compound & symmetry & system & method & remark & result \\
\hline
aqueous cleavage of the Si-O bond of Si(OH)3-OAl(OH)3⁻ (a cluster model of a silicate of Al) by H3PO4 & - & 3 further explicit waters, etchant at 1 mol/L, associative path & r2SCAN-D4/SMD//B3LYP-D4 & this method missed its lab check; the change with temperature is unreliable; the metal has fewer neighbors than in many solids, so may react far more easily than its film; the metal may hold too few waters; forms with a further bridge, which can be much lower, were left out & log10 of the per-bond transition state theory rate in s⁻¹ at 80 °C in 1 M etchant 1.2; log10 of the per-bond transition state theory rate in s⁻¹ at 160 °C in 1 M etchant 3.3 \\
electron-impact dissociative attachment of AlHFCl gas forming AlFCl and H⁻ & - & - & ωB97M-V//ωB97X-D3(BJ) & not checked against measurements & thermochemical reaction threshold ΔE(0 K) 2.90 eV \\
rhombohedral lead zirconate titanate 50/50 (Pb₂ZrTiO₆) & #160 & point defect Fᵢ & r2SCAN with HSE06 band edges & a lower state may be missing; a further charge may be stable & minimum stable charge state -1 e \\
t-zirconium(IV) oxide & - & point defect Cd_Zr & r2SCAN with HSE06 band edges & the host's gap may be too narrow; the carriers probably lie mostly on the host's atoms & charge-state transition level (2-/0) referenced to the VBM 1.38 eV; charge-state transition level (2-/0) under the CBM 4.33 eV \\
solid Co(C12H20P)(acac) (C12H20P has SMILES CC(C)(C)c1ccc(C(C)(C)C)[p-]1) & - & molecular crystal, space group P-1, 2 formula units per primitive cell & rev-vdW-DF2 & - & shortest intermolecular Co···C distance 3.72 Å \\
Mo(110) (clean surface) & - & reaction C6H9* + H2 → hexyne + H* at a full inhibitor layer of 3-hexyne (bound by hexyne → C6H9* + ½ H2; 3.3 per nm²), 1.54 nm² cell, gas at 10 Pa & transition-state theory on rev-vdW-DF2//r2SCAN+rVV10 & r2SCAN+rVV10 missed its lab check on layers' densities and losses; a lower path may exist; the loss may only thin the layer; the reference surface relaxed to a lower form; the saddle covers only part of the step; the saddle may be that of another motion; the top comes before the co-reactant splits & log10 of the net rate per site in s⁻¹ at 150 °C, for this reaction in the absence of competing ones -13.1; log10 of the net rate per site in s⁻¹ at 250 °C, for this reaction in the absence of competing ones -8.1; log10 of the net rate per site in s⁻¹ at 350 °C, for this reaction in the absence of competing ones -5.3; log10 of the net rate per site in s⁻¹ at 450 °C, for this reaction in the absence of competing ones -3.3 \\
OH-covered a-SiO₂ with 4.1 OH nm⁻² & - & reaction O-SiH2(NHtBu)* + H2O → O-SiH2(OH)* + tBuNH2 (co-reactant's ligand exchange; following O-H* + SiH2(NHtBu)2 → O-SiH2(NHtBu)* + tBuNH2; the grafted Si is bonded to one O of the surface), 1.45 nm² cell & ωB97M-V//r2SCAN+rVV10 & r2SCAN+rVV10 missed its lab check on barriers; a higher saddle may lie on the way; one patch of a glass that a learned potential made & activation energy from the adsorbed state 0.27 eV; apparent activation energy (TS relative to the separated reactants) -0.15 eV; overall barrier height, largest energy difference between any state and a later, higher one, counting desorption 0.27 eV \\
NiCl₂* → NiCl* + Cl* on Ni/Si-terminated NiSi(111) & - & - & harmonic transition-state theory on optB88-vdW//rev-vdW-DF2 & the same calculation in rev-vdW-DF2 missed its lab check on barriers; it probably has a faster way to split & log10 of the forward rate constant in s⁻¹ at 200 °C 10.3; log10 of the forward rate constant in s⁻¹ at 300 °C 10.7; log10 of the forward rate constant in s⁻¹ at 400 °C 11.0; lg(k_rev/s⁻¹) at 300 °C, site-normalised, unit coverages 4.0; log10 of the fraction of gas-phase collisions with the surface that lead to reaction at 300 °C 0.0 \\